DFT results

We ran GGA-PBEsol on rhombohedral KLaO₂ (R-3m) (+3.6% (10-10) biaxial strain, out-of-plane dimension fixed) (remark: doubtful) and found that its directional harmonic mean hole mass ⟨1/m_h*⟩⁻¹ is 1.830 m0.